FeMoCr2Ta2 (C2/m) was studied in AM05 (remark: doubtful: it includes the strain energy of another functional's geometry), where its formation energy equals -0.06 eV/atom.

Nb2AlLaO8 (P2) was studied in HSE06, where its formation energy equals -3.02 eV/atom.